Calculated properties

MACE-MPA-0 (machine-learned potential) predicts that Ru₂CoAl₃ [P4/mmm, tetragonal] has an elastic constant C44 of 116.8 GPa, a Poisson's ratio (Hill average) of 0.241, a longitudinal speed of sound in a polycrystal of 6.872 km/s, a transverse speed of sound in a polycrystal of 4.013 km/s and an elastic Debye temperature of 563.8 K. PET-OMat-S (machine-learned potential) predicts that CoPtPd₂ [I4̄m2, tetragonal] has an elastic constant C44 of 92.18 GPa, a Poisson's ratio (Hill average) of 0.328, a longitudinal speed of sound in a polycrystal of 4.392 km/s, a transverse speed of sound in a polycrystal of 2.222 km/s and an elastic Debye temperature of 304.6 K. Stillinger-Weber (force field) predicts that ordered Cd₀.₅Zn₀.₅Se₀.₇₅Te₀.₂₅ [P3m1, trigonal] has an elastic constant C44 of 23.80 GPa, a Poisson's ratio (Hill average) of 0.301, a longitudinal speed of sound in a polycrystal of 4.134 km/s, a transverse speed of sound in a polycrystal of 2.206 km/s and an elastic Debye temperature of 246.3 K. PET-OMat-S (machine-learned potential) predicts that CoNi₂Sn₃ [P3̄m1, trigonal] (on the lattice of CoNi2Al3) has an elastic constant C44 of 81.53 GPa, a Poisson's ratio (Hill average) of 0.406, a longitudinal speed of sound in a polycrystal of 6.833 km/s, a transverse speed of sound in a polycrystal of 2.713 km/s and an elastic Debye temperature of 400.6 K. PET-OMAD-S (machine-learned potential) gives Na₂LiWO₃H₃ [R3, rhombohedral] an elastic constant C44 of 16.61 GPa, a Poisson's ratio (Hill average) of 0.270, a longitudinal speed of sound in a polycrystal of 3.995 km/s, a transverse speed of sound in a polycrystal of 2.244 km/s and an elastic Debye temperature of 321.6 K. SevenNet-0 (machine-learned potential) gives ZnAl₄Sb₄S [R3m, rhombohedral] an elastic constant C44 of 15.85 GPa, a Poisson's ratio (Hill average) of 0.337, a longitudinal speed of sound in a polycrystal of 4.195 km/s, a transverse speed of sound in a polycrystal of 2.080 km/s and an elastic Debye temperature of 227.9 K. MACE-MPA-0 (machine-learned potential) predicts that NbNi₄Pd₂Zn [P4̄m2, tetragonal] has an elastic constant C44 of 96.25 GPa, a Poisson's ratio (Hill average) of 0.304, a longitudinal speed of sound in a polycrystal of 5.422 km/s, a transverse speed of sound in a polycrystal of 2.879 km/s and an elastic Debye temperature of 405.9 K. GGA-PBEsol gives CaAuBi [P6₃/mmc, hexagonal] an elastic constant C44 of 17.35 GPa, a Poisson's ratio (Hill average) of 0.337, a longitudinal speed of sound in a polycrystal of 2.858 km/s, a transverse speed of sound in a polycrystal of 1.417 km/s and an elastic Debye temperature of 159.1 K. PET-OMat-S (machine-learned potential) gives LaIr₂GaSi [I4mm, tetragonal] an elastic constant C44 of 79.36 GPa, a Poisson's ratio (Hill average) of 0.251, a longitudinal speed of sound in a polycrystal of 4.574 km/s, a transverse speed of sound in a polycrystal of 2.637 km/s and an elastic Debye temperature of 329.7 K. PET-MAD-S 1.6 (machine-learned potential) gives kesterite Ag₂ZnSiS₄ an elastic constant C44 of 15.25 GPa, a Poisson's ratio (Hill average) of 0.390, a longitudinal speed of sound in a polycrystal of 4.348 km/s, a transverse speed of sound in a polycrystal of 1.848 km/s and an elastic Debye temperature of 226.1 K. GGA-PBEsol predicts that LaNiO₆I [P312, trigonal] has an elastic constant C44 of 57.91 GPa, a largest spin moment on one atom of 1.554 μB, a Poisson's ratio (Hill average) of 0.335, a longitudinal speed of sound in a polycrystal of 5.855 km/s, a transverse speed of sound in a polycrystal of 2.918 km/s and an elastic Debye temperature of 411.6 K. SevenNet-0 (machine-learned potential) gives MnZn₇ [R3̄m, rhombohedral] an elastic constant C44 of 8.88 GPa, a Poisson's ratio (Hill average) of 0.454, a longitudinal speed of sound in a polycrystal of 3.071 km/s, a transverse speed of sound in a polycrystal of 0.890 km/s and an elastic Debye temperature of 124.2 K. PET-OMat-S (machine-learned potential) gives YNi₂Pb [P6₃/mmc, hexagonal] an elastic constant C44 of 44.19 GPa, a Poisson's ratio (Hill average) of 0.318, a longitudinal speed of sound in a polycrystal of 4.057 km/s, a transverse speed of sound in a polycrystal of 2.095 km/s and an elastic Debye temperature of 264.7 K. r²SCAN predicts that L12 YPd3 [Pm-3m] has an elastic constant C44 of 72.61 GPa, a Poisson's ratio (Hill average) of 0.314, a longitudinal speed of sound in a polycrystal of 4.692 km/s, a transverse speed of sound in a polycrystal of 2.446 km/s and an elastic Debye temperature of 315.4 K. As measured, it has a Debye temperature of 312 K (polycrystal, calorimetric, low-temperature specific heat). PET-OMAD-S+D3(BJ) (machine-learned potential) predicts that CdHfN₂ [P3m1, trigonal] has an elastic constant C44 of 8.25 GPa, a Poisson's ratio (Hill average) of 0.392, a longitudinal speed of sound in a polycrystal of 4.924 km/s, a transverse speed of sound in a polycrystal of 2.079 km/s and an elastic Debye temperature of 297.0 K. GGA-PBEsol predicts that Sr₂LiAl₇ [P4̄m2, tetragonal] has an elastic constant C44 of 38.66 GPa, a Poisson's ratio (Hill average) of 0.225, a longitudinal speed of sound in a polycrystal of 5.917 km/s, a transverse speed of sound in a polycrystal of 3.526 km/s and an elastic Debye temperature of 415.0 K. GGA-PBEsol gives CdGa2 [I4/mmm] (on the lattice of InGa2) an elastic constant C44 of 4.51 GPa. SevenNet-l3i5+D3(BJ) (machine-learned potential) predicts that PtHgF6 [R-3] (on the lattice of NiHgF6) has an elastic constant C44 of 19.79 GPa, a Poisson's ratio (Hill average) of 0.396, a longitudinal speed of sound in a polycrystal of 3.158 km/s, a transverse speed of sound in a polycrystal of 1.310 km/s and an elastic Debye temperature of 187.5 K. EAM (force field) predicts that Co₂Ni [P3̄m1, trigonal] has an elastic constant C44 of 59.78 GPa, a Poisson's ratio (Hill average) of 0.328, a longitudinal speed of sound in a polycrystal of 5.544 km/s, a transverse speed of sound in a polycrystal of 2.807 km/s and an elastic Debye temperature of 420.2 K. MACE-MPA-0 (machine-learned potential) predicts that SrLa₂PbO₆ [R3̄, rhombohedral] has an elastic constant C44 of 31.43 GPa, a Poisson's ratio (Hill average) of 0.285, a longitudinal speed of sound in a polycrystal of 4.678 km/s, a transverse speed of sound in a polycrystal of 2.567 km/s and an elastic Debye temperature of 329.5 K. r²SCAN predicts that Hf₃Fe [Pm3̄n, cubic] (remark: not the ground state) has an elastic constant C44 of 34.46 GPa, a largest spin moment on one atom of 2.761 μB, a Poisson's ratio (Hill average) of 0.382, a longitudinal speed of sound in a polycrystal of 3.454 km/s, a transverse speed of sound in a polycrystal of 1.512 km/s and an elastic Debye temperature of 188.7 K. MACE-MPA-0 (machine-learned potential) predicts that PbB2S4 [I422] has an elastic constant C44 of 24.19 GPa, a Poisson's ratio (Hill average) of 0.262, a longitudinal speed of sound in a polycrystal of 4.321 km/s, a transverse speed of sound in a polycrystal of 2.452 km/s and an elastic Debye temperature of 301.1 K. PET-OMat-S (machine-learned potential) gives NaLiWO₄ [I4̄, tetragonal] an elastic constant C44 of 14.29 GPa, a Poisson's ratio (Hill average) of 0.347, a longitudinal speed of sound in a polycrystal of 3.238 km/s, a transverse speed of sound in a polycrystal of 1.568 km/s and an elastic Debye temperature of 204.0 K. PET-OMat-S (machine-learned potential) gives TiMoP₂ [P6₃/mmc, hexagonal] an elastic constant C44 of 170.8 GPa, a Poisson's ratio (Hill average) of 0.224, a longitudinal speed of sound in a polycrystal of 7.380 km/s, a transverse speed of sound in a polycrystal of 4.402 km/s and an elastic Debye temperature of 591.2 K.